DFT results

At the LDA level, Zn2CaSi2 (I4/mmm, no. 139) shows a DOS near EF (about ±0.2 eV) of 0.208 states/eV per atom.

At the HISS level, a (110)-oriented Ga3AuRh surface (C2/m, no. 12) (film thickness 13.1 Å) shows a DOS near EF (about ±0.2 eV) of 0.256 states/eV per atom.

At the WC level, a (11-20)-oriented CuNiSr2 surface (R3m, no. 160) (film thickness 4.2 Å) shows a DOS near EF (about ±0.2 eV) of 0.755 states/eV per atom.

At the HSE06 level, Ru3Ga2Al (Cmmm) shows a DOS near EF (about ±0.2 eV) of 0.678 states/eV per atom.

According to PBEsol, a (101)-oriented PtMo4Ta5 surface (P4/mmm, no. 123) (film thickness 12.6 Å) (remark: doubtful: the cells may differ in a second way, such as a distortion that only some of them made, so their differences needn't come from the stated change) has a DOS near EF (about ±0.2 eV) of 0.766 states/eV per atom.

At the HSE06 level, the (11-20) surface of CaY3 (P-6m2) (5.4 Å film) shows a DOS near EF (about ±0.2 eV) of 1.191 states/eV per atom.

At the LDA level, a (100)-oriented ZrMn2Ge2 surface (I4/mmm, no. 139) (film thickness 7.5 Å) shows a DOS near EF (about ±0.2 eV) of 1.063 states/eV per atom, a spin polarization near the Fermi level of -16.51 % and a max. atomic spin moment ms of 4.018 μB.

According to PBEsol, the (100) surface of FeCo5Ni2 (I4/mmm) (8.7 Å film) has a DOS near EF (about ±0.2 eV) of 1.259 states/eV per atom, a spin polarization near the Fermi level of -70.93 % and a max. atomic spin moment ms of 2.870 μB.

According to LDA, a (100)-oriented Al2Ta3 surface (P4/mbm, no. 127) (film thickness 17.3 Å) has a DOS near EF (about ±0.2 eV) of 0.556 states/eV per atom.

At the r²SCAN+SOC level, a (10-10)-oriented AgAu5 surface (P-62m, no. 189) (film thickness 8.6 Å) shows a DOS near EF (about ±0.2 eV) of 0.269 states/eV per atom.

According to r2SCAN, a (10-10)-oriented VLaN2 surface (P3_121, no. 152) (film thickness 6.4 Å) has a DOS near EF (about ±0.2 eV) of 0.458 states/eV per atom, a spin polarization near the Fermi level of -14.43 % and a max. atomic spin moment ms of 1.126 μB.

At the r²SCAN+SOC level, a (100)-oriented CuNb2Si2 surface (Immm, no. 71) (film thickness 3.7 Å) shows a DOS near EF (about ±0.2 eV) of 0.948 states/eV per atom.